Calculated properties

1. a-In–Ga–Zn–O with cation ratio In:Ga:Zn = 10:1:1, Zn atom (neighbours O at 1.91, 2.02 and 2.03 Å; H at 1.54 Å; nearest metal Ga at 3.04 Å; 1.54 Å from the defect) at an O vacancy with one H 3.3 Å away (charge -1; as H on metal; the missing O was bonded to 2 Ga and 1 Zn; the metals nearest to the vacant site are Ga at 1.6 Å, In at 2.0 Å, Ga at 2.2 Å, Zn at 3.3 Å and In at 3.7 Å): LAK on r2SCAN geometries (remark: such values missed their lab check; a learned potential made the glass; it may ionize in a larger cell; metals trap two of the electrons, and in HSE06 such forms are almost never as stable as charge +1; includes a lasting rearrangement of the glass) quadrupole coupling C_Q of ⁶⁷Zn 29.1 MHz, field-gradient asymmetry η 0.51
2. a-In–Ga–Zn–O with cation ratio In:Ga:Zn = 1:1:2, Zn atom (bonded to 3 O and 1 H; to 4 O without the defect; 1.66 Å from the defect) at an O vacancy holding one H (charge -1; as H on metal; the missing O was bonded to 1 In, 1 Ga and 2 Zn; nearest metals In at 2.0 Å, Zn at 2.0 Å, Zn at 2.1 Å, Ga at 2.2 Å and Zn at 3.4 Å): HSE06 on r2SCAN geometries (remark: such values missed their lab check; a learned potential made the glass; metals trap two of the electrons, and in HSE06 such forms are almost never as stable as charge +1) quadrupole coupling C_Q of ⁶⁷Zn -20.7 MHz
3. amorphous ternary oxide containing indium and zinc in a mole ratio of 1 to 2, Zn atom (bonded to 5 O; 3.66 Å from the defect) at an O vacancy holding two H (charge 0; as two H on metals; the missing O was bonded to 2 In and 1 Zn; nearest metals Zn at 1.8 Å, In at 1.9 Å, In at 2.4 Å, In at 3.1 Å and Zn at 3.6 Å): r2SCAN (remark: such values missed their lab check; a learned potential made the glass) quadrupole coupling C_Q of ⁶⁷Zn -28.7 MHz, field-gradient asymmetry η 0.86
4. amorphous ternary oxide containing gallium and zinc in a mole ratio of 1 to 5, Zn atom (bonded to 4 O at 1.94 to 2.03 Å) (the lower in coupling of 2 such), quenched sample no. 7, free of defects: LAK on r2SCAN geometries (remark: such values missed their lab check; a learned potential made the glass) quadrupole coupling C_Q of ⁶⁷Zn 16.3 MHz
5. amorphous In-Ga-Zn oxide (In:Ga:Zn = 1:3:2), Zn atom (bonded to 5 O; to 4 O without the defect; 3.75 Å from the defect) at interstitial H (charge -1; as H on metal; nearest metals Ga at 1.8 Å, Zn at 1.8 Å, Zn at 2.8 Å, In at 2.9 Å and Ga at 3.1 Å): HSE06 on r2SCAN geometries (remark: such values missed their lab check; a learned potential made the glass; usually not the lowest form at this charge) quadrupole coupling C_Q of ⁶⁷Zn 22.9 MHz
6. InGaZnO4 (amorphous), Zn atom (bonded to 4 O; 3.81 Å from the defect) at an O vacancy holding one H (charge -1; as H on metal; the missing O was bonded to 2 Ga and 1 Zn; nearest metals Ga at 1.4 Å, Zn at 1.9 Å, Ga at 2.3 Å, Ga at 3.0 Å and Zn at 3.4 Å): r2SCAN (remark: such values missed their lab check; a learned potential made the glass; it may ionize in a larger cell; metals trap two of the electrons, and in HSE06 such forms are almost never as stable as charge +1) quadrupole coupling C_Q of ⁶⁷Zn 27.5 MHz, field-gradient asymmetry η 0.17
7. a-In–Ga–Zn–O with cation ratio In:Ga:Zn = 2:1:3, Zn atom (bonded to 4 O; 2.98 Å from the defect) at an O vacancy with one H 2.2 Å away (charge -1; as H on metal; the missing O was bonded to 1 Ga and 2 Zn; the metals nearest to the vacant site are In at 1.6 Å, In at 1.8 Å, Ga at 2.5 Å, Zn at 2.6 Å and Zn at 3.2 Å): r2SCAN (remark: such values missed their lab check; a learned potential made the glass; the structure isn't a minimum in HSE06; metals trap two of the electrons, and in HSE06 such forms are almost never as stable as charge +1; includes a lasting rearrangement of the glass) quadrupole coupling C_Q of ⁶⁷Zn 23.4 MHz, field-gradient asymmetry η 0.14
8. amorphous ternary oxide containing indium and zinc in a mole ratio of 5 to 1, Zn atom (bonded to 4 O; 3.72 Å from the defect) at an O vacancy holding one H (charge +1; as H on metal; the missing O was bonded to 3 In; nearest metals In at 1.9 Å, In at 2.0 Å, In at 2.1 Å, In at 3.6 Å and In at 3.7 Å): LAK on r2SCAN geometries (remark: such values missed their lab check; a learned potential made the glass) quadrupole coupling C_Q of ⁶⁷Zn 18.8 MHz
9. amorphous ternary oxide containing gallium and zinc in a mole ratio of 1 to 1, Zn atom (bonded to 4 O; 2.92 Å from the defect) at an O vacancy with one H 4.0 Å away (charge -1; as H on metal; the missing O was bonded to 2 Ga and 2 Zn; the metals nearest to the vacant site are Ga at 1.3 Å, Zn at 1.8 Å, Zn at 2.1 Å, Zn at 3.2 Å and Zn at 3.4 Å): r2SCAN (remark: such values missed their lab check; a learned potential made the glass; metals trap two of the electrons) quadrupole coupling C_Q of ⁶⁷Zn -29.3 MHz, field-gradient asymmetry η 0.55
10. amorphous In-Zn oxide (In:Zn = 1:5), Zn atom (bonded to 4 O; 2.49 Å from the defect) at interstitial H (charge -1; as a hydroxyl; nearest metals Zn at 2.4 Å, Zn at 2.5 Å, Zn at 2.7 Å, Zn at 2.8 Å and Zn at 2.8 Å): HSE06 on r2SCAN geometries (remark: such values missed their lab check; a learned potential made the glass; it may ionize in a larger cell; metals trap two of the electrons, and in HSE06 such forms are almost never as stable as charge +1) quadrupole coupling C_Q of ⁶⁷Zn -15.8 MHz
11. amorphous ternary oxide containing indium and zinc in a mole ratio of 1 to 3, Zn atom (bonded to 4 O; 3.51 Å from the defect) at an O vacancy holding one H (charge -1; as H on metal; the missing O was bonded to 1 In and 3 Zn; nearest metals Zn at 1.5 Å, Zn at 1.9 Å, In at 2.2 Å, Zn at 2.7 Å and Zn at 2.9 Å): LAK on r2SCAN geometries (remark: such values missed their lab check; a learned potential made the glass; it may ionize in a larger cell; metals trap two of the electrons, and in HSE06 such forms are almost never as stable as charge +1) quadrupole coupling C_Q of ⁶⁷Zn 18.6 MHz
12. amorphous ternary oxide containing gallium and zinc in a mole ratio of 1 to 2, Zn atom (bonded to 4 O; 3.00 Å from the defect) at interstitial H (charge +1; as a hydroxyl; nearest metals Ga at 2.5 Å, Zn at 2.6 Å, Zn at 2.7 Å, Ga at 2.8 Å and Zn at 3.0 Å): r2SCAN (remark: such values missed their lab check; a learned potential made the glass; includes a lasting rearrangement of the glass) quadrupole coupling C_Q of ⁶⁷Zn 21.6 MHz, field-gradient asymmetry η 0.44
13. amorphous In-Ga-Zn oxide (In:Ga:Zn = 3:1:1), Zn atom (bonded to 4 O; 3.70 Å from the defect) at interstitial H (charge -1; as a hydroxyl; nearest metals Zn at 2.6 Å, In at 2.9 Å, In at 2.9 Å, Ga at 3.0 Å and In at 3.1 Å): r2SCAN (remark: such values missed their lab check; a learned potential made the glass; it may ionize in a larger cell; metals trap two of the electrons, and in HSE06 such forms are almost never as stable as charge +1) quadrupole coupling C_Q of ⁶⁷Zn 26.2 MHz, field-gradient asymmetry η 0.69
14. amorphous ternary oxide containing indium and zinc in a mole ratio of 1 to 1, Zn atom (bonded to 4 O; 2.43 Å from the defect) at interstitial H (charge -1; as a hydroxyl; nearest metals Zn at 2.4 Å, Zn at 2.5 Å, Zn at 2.6 Å, Zn at 2.8 Å and In at 3.3 Å): LAK on r2SCAN geometries (remark: such values missed their lab check; a learned potential made the glass; it may ionize in a larger cell; metals trap two of the electrons, and in HSE06 such forms are almost never as stable as charge +1) quadrupole coupling C_Q of ⁶⁷Zn -27.8 MHz
15. amorphous ternary oxide containing indium and zinc in a mole ratio of 2 to 1, Zn atom (bonded to 5 O at 1.93 to 2.34 Å), quenched sample no. 6, free of defects: LAK on r2SCAN geometries (remark: such values missed their lab check; a learned potential made the glass) quadrupole coupling C_Q of ⁶⁷Zn -20.3 MHz
16. a-In–Ga–Zn–O with cation ratio In:Ga:Zn = 2:1:2, Zn atom (bonded to 4 O at 1.91 to 2.05 Å), quenched sample no. 7, free of defects: r2SCAN with semicore states (remark: such values missed their lab check; a learned potential made the glass) quadrupole coupling C_Q of ⁶⁷Zn -20.4 MHz
17. a-In–Ga–Zn–O with cation ratio In:Ga:Zn = 1:3:6, Zn atom (bonded to 5 O; 3.50 Å from the defect) at an O vacancy with one H 2.9 Å away (charge -1; as H on metal; the missing O was bonded to 1 Ga and 2 Zn; the metals nearest to the vacant site are Ga at 1.5 Å, Zn at 1.7 Å, Zn at 1.8 Å, Zn at 2.7 Å and Ga at 3.3 Å): LAK on r2SCAN geometries (remark: such values missed their lab check; a learned potential made the glass; metals trap two of the electrons, and in HSE06 such forms are almost never as stable as charge +1; the sign means little, as η is near 1) quadrupole coupling C_Q of ⁶⁷Zn 13.6 MHz
18. amorphous In-Ga-Zn oxide (In:Ga:Zn = 1:1:4), Zn atom (bonded to 4 O; 3.60 Å from the defect) at an O vacancy with one H 2.9 Å away (charge -1; as H on metal; the missing O was bonded to 4 Zn; the metals nearest to the vacant site are Zn at 1.1 Å, Zn at 1.6 Å, Zn at 2.2 Å, Zn at 3.2 Å and Zn at 3.3 Å): LAK on r2SCAN geometries (remark: such values missed their lab check; a learned potential made the glass; metals trap two of the electrons, and in HSE06 such forms are almost never as stable as charge +1; includes a lasting rearrangement of the glass; the sign means little, as η is near 1) quadrupole coupling C_Q of ⁶⁷Zn 28.3 MHz
19. a-In–Ga–Zn–O with cation ratio In:Ga:Zn = 3:1:2, Zn atom (neighbours O at 2.02, 2.05, 2.06 and 2.06 Å; H at 1.74 Å; nearest metal In at 2.99 Å; 1.74 Å from the defect) at interstitial H (charge -1; as H on metal; nearest metals Zn at 1.7 Å, In at 1.8 Å, In at 2.8 Å, In at 2.8 Å and Ga at 3.4 Å): LAK on r2SCAN geometries (remark: such values missed their lab check; a learned potential made the glass; usually not the lowest form at this charge) quadrupole coupling C_Q of ⁶⁷Zn 13.6 MHz, field-gradient asymmetry η 0.78
20. a-In–Ga–Zn–O with cation ratio In:Ga:Zn = 2:3:1, Zn atom (bonded to 4 O; 2.87 Å from the defect) at interstitial H (charge -1; as H on metal; nearest metals Ga at 1.7 Å, In at 2.2 Å, Ga at 2.8 Å, Zn at 2.9 Å and In at 3.0 Å): r2SCAN (remark: such values missed their lab check; a learned potential made the glass; usually not the lowest form at this charge; includes a lasting rearrangement of the glass) quadrupole coupling C_Q of ⁶⁷Zn 17.6 MHz, field-gradient asymmetry η 0.34
21. amorphous ternary oxide containing gallium and zinc in a mole ratio of 5 to 1, Zn atom (bonded to 5 O; 2.47 Å from the defect) at an O vacancy (charge 0; the missing O was bonded to 1 Ga and 2 Zn; nearest metals Ga at 1.5 Å, Zn at 1.6 Å, Zn at 2.5 Å, Ga at 3.2 Å and Ga at 3.5 Å): HSE06 on r2SCAN geometries (remark: such values missed their lab check; a learned potential made the glass) quadrupole coupling C_Q of ⁶⁷Zn 28.4 MHz
22. a-In–Ga–Zn–O with cation ratio In:Ga:Zn = 1:2:1, Zn atom (bonded to 5 O; 3.45 Å from the defect) at an O vacancy (charge +2; the missing O was bonded to 1 In and 2 Ga; nearest metals Ga at 2.0 Å, In at 2.4 Å, Ga at 3.0 Å, Ga at 3.1 Å and Ga at 3.2 Å): HSE06 on r2SCAN geometries (remark: such values missed their lab check; a learned potential made the glass) quadrupole coupling C_Q of ⁶⁷Zn 14.5 MHz